* tetragonal cesium platinum oxide (Cs4PtO4) (space group I4/m), (001) face, 8.8 Å film: PBEsol N(E) within ~0.2 eV of EF 1.129 states/eV per atom
* Y3RhPd2InSn2 (space group Amm2): SOGGA N(E) within ~0.2 eV of EF 0.557 states/eV per atom
* ZrInSn (space group Cmcm), (001) surface, 10.4 Å film: LDA (remark: doubtful) N(E) within ~0.2 eV of EF 0.500 states/eV per atom
* nickel silicide (NiSi2), (311)-oriented film, about 15 Å thick, with Al for the outermost Si: HSE06 N(E) within ~0.2 eV of EF 0.252 states/eV per atom
* monoclinic Ba-Au-Ag-Zn compound Ba2Au6AgZn (space group C2/m), (010) face, 6.9 Å film: LDA (remark: doubtful) N(E) within ~0.2 eV of EF 0.313 states/eV per atom
* tetragonal Mg-Sc-Ir compound MgSc2Ir (space group P4/mmm): r2SCAN N(E) within ~0.2 eV of EF 0.543 states/eV per atom
* Hf2PbC MAX phase, (11-20) face, 8.3 Å film: EV93 N(E) within ~0.2 eV of EF 0.468 states/eV per atom
* 4H-Ag (space group P6_3/mmc), (10-11) face, 6.6 Å film: HSE06 N(E) within ~0.2 eV of EF 0.272 states/eV per atom
* monoclinic Zr-Pt-Ga compound Zr2Pt2Ga (space group C2/c): HSEsol N(E) within ~0.2 eV of EF 0.641 states/eV per atom
* tetragonal titanium vanadium germanide (TiVGe) (space group I4/mmm), (001) face, 20.8 Å film: r²SCAN+D3(BJ) N(E) within ~0.2 eV of EF 0.666 states/eV per atom
* ReB2-type RuB2: r2SCAN N(E) within ~0.2 eV of EF 0.352 states/eV per atom
* tetragonal Ti-Ga compound Ti2Ga5 (space group P4/mbm), (100) face, 9.0 Å film: HSE06 N(E) within ~0.2 eV of EF 0.517 states/eV per atom
* hexagonal magnesium rhodium aluminum silicide (Mg3RhAl3Si2) (space group P-62m), (10-10) face, 11.6 Å film: r2SCAN N(E) within ~0.2 eV of EF 0.316 states/eV per atom
* Ti3W4, (0001) film, about 13 Å thick ({111} on the underlying cubic axes), with Re for the outermost W: HSE06 N(E) within ~0.2 eV of EF 0.745 states/eV per atom
* tetragonal NaPoSe2 (space group I4_1/amd): HSE06 N(E) within ~0.2 eV of EF 0.190 states/eV per atom
* tetragonal Zr-Au compound ZrAu (space group P4/nmm), (100) face, 12.3 Å film: PBEsol N(E) within ~0.2 eV of EF 0.723 states/eV per atom